Calculated properties

crystal & system & method & remark & energy of the heaped or upright form less the flat-lying form [eV] \\
\hline
Bi_6 cluster on Ru(0001) with a 1/4 ML (2×2) O overlayer in hcp hollow sites & prior to any reaction with the substrate & GGA-PBEsol & the same calculation in r2SCAN+rVV10 missed its lab check; a larger cell may hold a lower, longer shape; the flat form isn't level & -0.27 \\
Cu_4 cluster on the clean GaN(10$\bar{1}$0) surface & prior to any reaction with the substrate & HSE06+D3(BJ)//r²SCAN+rVV10 & the same calculation in r2SCAN+rVV10 missed its lab check; the flat form isn't level & 0.56 \\
a 6-atom Au cluster on Mo(110) & unreacted with the surface & RPBE & the same calculation in r2SCAN+rVV10 missed its lab check & 0.71 \\
a 4-atom Au cluster on bare Si(100), with buckled dimers (p(2×2)) & unreacted with the surface & HSE06+D3(BJ)//r²SCAN+rVV10 & the same calculation in r2SCAN+rVV10 missed its lab check; may include a change of the surface itself; rests on an intact structure that is metastable against reacting with the surface & 0.71 \\
5-atom Au cluster on bare W-terminated WC(0001) & prior to any reaction with the substrate & GGA-PBEsol & the same calculation in r2SCAN+rVV10 missed its lab check; a larger cell may hold a lower, longer shape & 0.75 \\
Pt_3 cluster on 1L-WSe$_2$ & prior to any reaction with the substrate & GGA-PBEsol & the same calculation in r2SCAN+rVV10 missed its lab check & -0.69 \\
a 4-atom Sb cluster on bare α-Al2O3(0001) & unreacted with the surface & GGA-PBEsol & the same calculation in r2SCAN+rVV10 missed its lab check; the flat form isn't level & -0.49 \\
a 5-atom In cluster on bare ZrN(100) & unreacted with the surface & RPBE & the same calculation in r2SCAN+rVV10 missed its lab check; the program warned about an electronic state & 0.20 \\
Al_2 on 2D hexagonal BN (monolayer) & prior to any reaction with the substrate & r²SCAN+rVV10 & this method missed its lab check & 0.22 \\
4-atom Sb nucleus on a Ta(110) substrate & prior to any reaction with the substrate & r²SCAN+rVV10 & this method missed its lab check; a much lower form may have been missed & 4.87 \\
adsorbed Al cluster of size n = 5 on an isolated MoS$_2$ monolayer with a 1/16 fraction of S vacancies in its top S plane & prior to any reaction with the substrate & rev-vdW-DF2 & the same calculation in r2SCAN+rVV10 missed its lab check; the flat form isn't level & 0.04 \\
4-atom molybdenum cluster supported on monolayer PtSe$_2$ in the 1T phase & prior to any reaction with the substrate & rev-vdW-DF2 & the same calculation in r2SCAN+rVV10 missed its lab check; rests on an intact structure that is metastable against reacting with the surface; the heaped form may be barely stable, or a saddle; the flat form isn't level & 0.02 \\
a 2-atom Au cluster on Ir(111) & unreacted with the surface & RPBE & the same calculation in r2SCAN+rVV10 missed its lab check & 0.90 \\
4-atom Sn nucleus on a Ti(0001) substrate & prior to any reaction with the substrate & r²SCAN+rVV10 & this method missed its lab check; the slab's magnetism may be an artefact & 0.52 \\
cluster of 6 Ru atoms on the clean (100) surface of distorted cubic TaN & prior to any reaction with the substrate & GGA-PBEsol & the same calculation in r2SCAN+rVV10 missed its lab check; a larger cell may hold a lower, longer shape; a soft, vacancy-free slab, unlike the real crystal & -0.24 \\
Sb_6 cluster on 1L-WS$_2$ & prior to any reaction with the substrate & rev-vdW-DF2 & the same calculation in r2SCAN+rVV10 missed its lab check; the flat form isn't level & -1.65 \\
a 4-atom Ni cluster on bare AlN(10-10) & unreacted with the surface & HSE06+D3(BJ)//r²SCAN+rVV10 & the same calculation in r2SCAN+rVV10 missed its lab check; the flat form isn't level & 0.11 \\
4-atom Mg nucleus on a W(110) substrate & prior to any reaction with the substrate & RPBE & the same calculation in r2SCAN+rVV10 missed its lab check & 1.31 \\
Sn_5 cluster on the clean TiN(100) surface & prior to any reaction with the substrate & RPBE & the same calculation in r2SCAN+rVV10 missed its lab check; a larger cell may hold a lower, longer shape; the program warned about an electronic state & -0.79 \\
Cu_3 on low-temperature (α) cristobalite SiO$_2$(101), 4.9 F·nm⁻² & prior to any reaction with the substrate & r²SCAN+rVV10 & this method missed its lab check; the flat form isn't level & -0.13 \\
Ag_6 cluster on the clean GaAs(110) surface & prior to any reaction with the substrate & r²SCAN+rVV10 & this method missed its lab check; a larger cell may hold a lower, longer shape; the flat form isn't level & 0.40 \\
a 6-atom Al cluster on bare β-Mo2N(001) & unreacted with the surface & r²SCAN+rVV10 & this method missed its lab check; the slab's magnetism may be an artefact & 0.92 \\
graphene-supported Co_4 cluster & prior to any reaction with the substrate & GGA-PBEsol & the same calculation in r2SCAN+rVV10 missed its lab check & -1.00 \\
Sb_5 cluster on the clean m-HfO$_2$($\bar{1}$11) surface & prior to any reaction with the substrate & GGA-PBEsol & the same calculation in r2SCAN+rVV10 missed its lab check & -0.38 \\